Calculated properties

crystal, symmetry, case, method, remark, result
gaseous MnOBr, -, name: bromooxomanganese, ωB97X-D3(BJ), -, Mn–O distance 1.779 Å; Mn–Br distance 2.327 Å; angle Br-Mn-O 180 degrees
O vacancy near the monoclinic-HfO₂(001)/amorphous-SiO₂ interface, -, "2.2 Å into the amorphous SiO2 from interface 1, total charge 0, reaction: Si-Si + H2O → Si-OH + H-Si", DFT (r2SCAN), one path at one site in one model; an end point may not be fully relaxed; may include a change elsewhere in the stack; not checked against measurements, "initial-state energy, E_IS, with the lone neutral site and H₂O in the gas phase as the energy zero -0.26 eV; formation energy of the final state from the neutral site and gas-phase H₂O -1.35 eV"
α-cristobalite SiO₂(101) surface with 4.9 single silanol groups per nm², -, "band of the Ru-C stretch of CH bonded to two C and Ru (mixed with the skeletal bend at Ru bonded to five C and two O; skeletal bend at CH bonded to two C and Ru; one mode per cell) at the reacting site after the step O-H* + Ru(EtCp)(dmpd) → O-Ru(EtCp)* + Hdmpd (dmpd = 2,4-dimethylpentadienyl), 1.6 nm² cell", DFT (PBEsol), "such values missed their lab check in r2SCAN+rVV10; the product may have lower forms; less sure, as it couples to atoms that were held", ν̃_harm 370 cm⁻¹
"(100) facet of HfN, Hf/N-terminated, with adsorbed Hf atoms", -, 1.03 nm² cell, r²SCAN+rVV10//rev-vdW-DF2, not checked against measurements; lies above a mixture of thinner and denser layers in rev-vdW-DF2; may include the slab's own magnetism; the program warned about an electronic state, "E_f per adsorbate at 8.8 nm⁻² (average, referenced to bulk Hf) 0.14 eV; E_f per adsorbate at 10.7 nm⁻² (average, referenced to bulk Hf) 0.08 eV"
hydroxylated (1̄11) surface of monoclinic HfO₂ with 2.3 terminal and 2.3 bridging OH groups per nm², -, "C atom (bonded to 3 H and N; one of 4 alike) of intact adsorbed SiMe2(NMe2)2, coverage 0.76 per nm²", PBEsol ΔSCF on r²SCAN+rVV10 geometries, "its lab check passed, but had no case like this", C 1s core-electron binding energy (CEBE) from the adsorbate-free substrate's vacuum level on a scale anchored to one measured line 290.48 eV
"aqueous Ga(OH)F(H₂O)-OGa(OH)₂(H₂O) + HF₂⁻ reaction (Ga–O cleavage, Ga₂O₃ cluster model)", -, "3 further explicit waters, etchant at 1 mol/L, a path on which the metal first binds the new group", PBE0-D3(BJ)/SMD//B3LYP-D4, "this method missed its lab check; includes the metal's uptake of water; the metal may hold too few waters; forms with a further bridge, which can be much lower, were left out", "ΔG_RC relative to isolated reactants (T = 25 °C) -12.9 kJ/mol; ΔG‡(TS1) vs. separated reactants (Ga–F formation, 25 °C) 11.5 kJ/mol; Gibbs energy change at 25 °C from the separated reactants to the first intermediate (bond uncleaved, metal bearing a new group other than water) -25.3 kJ/mol; Gibbs free energy of TS2 (Ga–F bond formation) relative to the separated reactants at 25 °C -2.3 kJ/mol; relative Gibbs energy ΔG of INT2 (bond uncleaved, incoming non-water group bound to the metal, 25 °C, separated reactants as zero) -42.4 kJ/mol; ΔG(separated reactants → Ga-O cleavage TS3) at 25 °C -11.0 kJ/mol"
homogeneous gas reaction in which RhCl(PF₃) oxidatively adds SiH₄ to afford RhH(SiH₃)Cl(PF₃), -, -, ωB97X-D3(BJ), -, Si–H distance in the product (broken bond) 2.55 Å; Mayer's bond order for the ruptured silicon-hydrogen bond in the reaction product 0.06; Rh–Si internuclear separation for the product's new bond 2.28 Å; Rh–Si Mayer bond order in the product (new bond) 1.03; Rh–H internuclear separation for the product's new bond 1.51 Å; Rh–H Mayer bond order in the product (new bond) 0.91
HCO(ads) on Pt(111), -, -, RPBE//rev-vdW-DF2, the same calculation in rev-vdW-DF2 missed its lab check, "formation energy (gas-phase references: CH₄, H₂O, H₂) 1.85 eV"
low-density amorphous InGaZnO₄ (5.24 g/cm³), -, "Zn atom (bonded to 4 O at 1.88 to 2.00 Å), defect-free, quenched sample 1", HSE06 on r²SCAN geometries, such values missed their lab check; a learned potential made the glass, electric quadrupole interaction constant C_Q(⁶⁷Zn) -16.8 MHz
reaction SeOBr(g) + e⁻ → SeO⁺(g) + Br⁻(g) + e⁻, -, -, PBE0-D3(BJ)//ωB97X-D3(BJ), not checked against measurements, thermodynamic threshold energy at 0 K 8.79 eV
otherwise clean GaN(11-20), -, "reaction NH2* → NH* + H* (decomposition of an adsorbed fragment; the group's H moves to a surface N atom that is three or more bonds from its site, and its N atom bonds to a surface Ga atom that is two bonds from its site) at two bonded surface atoms (Ga-NH2 and N-H), 1.14 nm² cell", transition-state theory on RPBE//r²SCAN+rVV10, r2SCAN+rVV10 missed its lab check on barriers, "log₁₀ of the first-order rate constant for barrier crossing at 700 °C, in s⁻¹ 4.2; log₁₀ of the first-order rate constant for barrier crossing at 900 °C, in s⁻¹ 5.7; log₁₀ of the first-order rate constant for barrier crossing at 1100 °C, in s⁻¹ 6.7"
amorphous In₃GaZn₂O₈ capped with amorphous HfO₂, -, "O vacancy (charge 0; 1.6 Å into the amorphous In3GaZn2O8 from the interface; nearest its centre are Zn at 1.9 Å, In at 2.2 Å and In at 2.2 Å) in a stack", PBEsol on HSE06 geometries, atoms' shifts narrowly missed their lab check; one small model of the interface, "defect-induced O 1s core-level binding energy shift (initial-state approximation, single atom at 2.6 Å from the defect centre, higher-valued of 2 groups there) 0.56 eV; initial-state O 1s BE shift due to the defect for the atom with the lower of 2 distinct values 2.7 Å from its center 0.08 eV; defect-induced O 1s core-level binding energy shift (initial-state approximation, single atom at 2.7 Å from the defect centre, higher-valued of 2 groups there) 0.40 eV; initial-state O 1s BE shift due to the defect for the atom with the lower of 2 distinct values 3.0 Å from its center 0.23 eV; defect-induced O 1s core-level binding energy shift (initial-state approximation, single atom at 3.0 Å from the defect centre, higher-valued of 2 groups there) 0.31 eV; initial-state In 3d binding energy shift due to the defect, for a single atom 3.0 Å from the defect centre 0.09 eV"
3C-silicon carbide, F4̄3m, "Ta-on-C substitution, charge +1, Ta relaxed off the site", hybrid DFT (HSE06), "from a small supercell, whose images affect the defect strongly", Ta–Si distance for the 3 nearest Si atoms among the neighbors of Ta and of its initial site 2.29 Å; spring constant for stretching between tantalum and each of the 3 closest silicon atoms adjacent to it or to its initial position 19.7 eV/Å²; Ta–C distance for the 3 nearest C atoms among the neighbors of Ta and of its initial site 2.36 Å; spring constant for stretching between tantalum and each of the 3 closest carbon atoms adjacent to it or to its initial position 5.5 eV/Å²; distance r(Ta–Si) to the 4th nearest Si (counting atoms neighbouring Ta or its site before relaxation) 2.68 Å; stretching constant k(Ta–Si) for the 4th nearest Si among atoms neighboring Ta or its starting site 5.3 eV/Å²
MoCl5 adsorbed on Mo(321) precovered with 10.8 O per nm², -, 1.11 nm² cell, rev-vdW-DF2, "the layer rearranges into a higher form than its reference, and a lower one may exist; an adsorbed state may be short-lived; it may split as it lands", Bader net charge Q_ads -1.12 e; adsorption-induced work function change 0.81 eV; maximum harmonic vibrational wavenumber of the adsorbate 352 cm⁻¹
antiparallel bilayer PtSe₂ with AbC AcB stacking, -, "under a vertical pressure of 4 GPa, sites lettered from the bottom, anions in capitals", HSE06-D3(BJ) on r²SCAN+rVV10 geometries, not checked against measurements, potential step ΔV (upper minus lower vacuum) 143.6 mV
wet-chemical Si-H bond oxidation by aqueous H₂O₂ in a Si(GeH₃)₃-H cluster representing SiGe, -, "3 further explicit waters, etchant at 1 mol/L, multistep oxidation", ωB97M-V/C-PCM//B3LYP-D4, this method missed its lab check; the change with temperature is unreliable, log10 of the pseudo-first-order Eyring rate constant per bond in s⁻¹ at 80 °C and 1 mol/L etchant -10.8
gas-phase reaction BH2Br → BHBr + H, -, -, RPBE//PBE0-D3(BJ), not checked against measurements, ΔH_298K of reaction 406.7 kJ/mol
beta-silicon nitride, P6₃/m, "C interstitial defect, charge +1, spin 1/2, about C1 symmetry, nucleus: Si with 4 N at 1.71 to 1.91 Å, 2.76 Å from the atom with the most spin", hybrid DFT (HSE06), the isotropic part lacks core polarization, ²⁹Si principal hyperfine coupling constant (smallest in magnitude) -51.7 MHz; median-magnitude eigenvalue of A(²⁹Si) -52.3 MHz; ²⁹Si principal hyperfine coupling constant of largest magnitude -63.7 MHz
gaseous W(CO)(NO), -, name: carbonyl(nitrosyl)tungsten, ωB97M-V//ωB97X-D3(BJ), spin-contaminated, energy of the optimised anion relative to the vertically formed anion -0.05 eV
isolated He⁰–Si⁰ atom pair, -, "lowest electronic state found, classical scattering by the repulsive part of the potential, by centre-of-mass energy", scalar-relativistic ωB97M-V, not checked against measurements, momentum-transfer cross section at 100 eV 1.11 Å²; momentum-transfer cross section at 300 eV 0.485 Å²; momentum-transfer cross section at 1000 eV 0.144 Å²; momentum-transfer cross section at 3000 eV 0.0414 Å²
H₂F₃⁻-induced Si–Si cleavage of Si(SiH₃)₂(OH)-SiH₃ in water (cluster model for Si), -, "3 further explicit waters, etchant at 1 mol/L, associative path", ωB97M-V/SMD//B3LYP-D4, this method missed its lab check; the change with temperature is unreliable, "overall free-energy barrier ΔG‡ (80 °C, largest climb from the reactants or any earlier minimum) 87.5 kJ/mol; log10 of the pseudo-first-order Eyring rate constant per bond in s⁻¹ at 80 °C and 1 mol/L etchant -0.1"
the reaction Me-amd* → CH3CNCH3* + CH3N* on Si-terminated IrSi(011) (axes b < a < c), -, "Me-amd: N,N'-dimethylacetamidinate", harmonic transition-state theory on rev-vdW-DF2, this method missed its lab check on barriers, "log10 k_f(200 °C) in s⁻¹ 3.7; log10 k_f(300 °C) in s⁻¹ 5.3; log10 k_f(400 °C) in s⁻¹ 6.4; log10 of the reverse rate coefficient in s⁻¹ per surface site at 300 °C, for unit coverages of the reacting species 9.1"
Ni(C₅H₅)₂ as a crystalline solid, -, "molecular crystal, space group P21/c, 2 formula units per primitive cell, an ordered model of a disordered crystal", r²SCAN+rVV10//rev-vdW-DF2, the same calculation in rev-vdW-DF2 missed its lab check on differences between like compounds; melting and decomposition are ignored, log₁₀(P_sat/Pa) at 0 °C -1.1; log₁₀(P_sat/Pa) at 25 °C 0.2; log₁₀(P_sat/Pa) at 50 °C 1.3; log₁₀(P_sat/Pa) at 100 °C 3.0; temperature for a sublimation pressure of 1 Torr 346 K
4-layer stack of GaS in AbbA BccB AbbA BccB stacking, -, "sites lettered from the bottom, anions in capitals", rev-vdW-DF2, not checked against measurements, change in average atomic-site electrostatic potential from layer 1 to layer 2 (numbered from the bottom up) -9.0 mV; change in average atomic-site electrostatic potential from layer 2 to layer 3 (numbered from the bottom up) 16.1 mV; change in average atomic-site electrostatic potential from layer 3 to layer 4 (numbered from the bottom up) -22.7 mV
"orthorhombic Hf₀.₅Zr₀.₅O₂ film between (001)-oriented tungsten electrodes, with 6.0 extra oxygen atoms per square nanometer", -, O atom (bonded to 2 Zr at 2.00 to 2.20 Å and 1 W at 2.23 Å; 2.0 Å into the orthorhombic Hf0.5Zr0.5O2 from the electrode's outer plane that the polarization points towards) in a stack, r²SCAN ΔSCF, "atoms' shifts narrowly missed their lab check; one small model of the interface; the stack has a lower, rebuilt form; the oxide's binding energies are probably too high", O 1s core-level binding energy referenced to E_F and calibrated against one experimental peak 530.17 eV
amorphous In-Zn-O with In:Zn = 1:2, -, "Zn atom (neighbours O at 1.91, 1.92 and 1.95 Å; nearest metal In at 2.84 Å; 1.73 Å from the defect) at an O vacancy (charge +1; the missing O was bonded to 2 In and 1 Zn; nearest metals Zn at 1.7 Å, In at 1.8 Å, In at 2.3 Å, In at 3.3 Å and Zn at 3.6 Å)", HSE06 on r²SCAN geometries, a learned potential made the glass; this form is never the stable one in HSE06, s-orbital spin population in the atom's PAW sphere 0.031 electrons; p contribution to the atom's net spin in its projector augmented-wave (PAW) sphere 0.051 electrons; d contribution to the atomic spin moment inside the PAW sphere 0.010 electrons
anatase TiO2, I41/amd, Ga on Ti's site, DD-RSH-CAM, this method missed its lab check, (3+/2+) defect level above the top of the valence band 0.92 eV; (3+/2+) defect level below the bottom of the conduction band 3.74 eV
gaseous Nb(SH)2, -, name: bis(sulfanyl)niobium, CCSD(T)//ωB97X-D3(BJ), not checked against measurements; a ground state's spin is unsure, adiabatic EA 1.45 eV; first VDE of the corresponding monoanion 1.84 eV
Rh₂B, Pnma, "r2SCAN structure, axes b < a < c", hybrid DFT (HSE06), -, average carrier speed at the Fermi level 3.66 ×10⁵ m/s
non-crystalline Ga₂O₃, -, "O vacancy (charge +1; the missing O was bonded to 3 Ga; nearest metals Ga at 1.9 Å, Ga at 2.2 Å, Ga at 2.3 Å, Ga at 3.3 Å and Ga at 3.4 Å)", hybrid DFT (HSE06), not checked against measurements; a learned potential made the glass, energy above the average of the two neighbouring charge states (positive values indicate a form that is never stable) 0.82 eV
monoclinic zirconia, -, "Sn-on-Zr substitution, with the pure elements as reservoirs", rev-vdW-DF2 with HSE06 band edges, not checked against measurements, formation energy for E_F in the middle of the band gap 5.99 eV; favoured charge state with the Fermi energy at the middle of the band gap 0.00 e
"OH-covered Cu₂O(100) (5.6 bridging OH per nm²), a model for native Cu oxide", -, "tricarbonyl(trimethylenemethane)ruthenium adsorbed on a full inhibitor layer of ethanol (bound by EtOH + OH* → C2H5O* + H2O; 5.6 per nm²), less one molecule per cell,, 1.43 nm² cell, gas at 10 Pa", transition-state theory on rev-vdW-DF2//r²SCAN+rVV10, not checked against measurements; with estimated vibrations, "log10 of the equilibrium fractional coverage of the molecular (non-dissociated) precursor state at 250 °C, ignoring its reactions -9.2"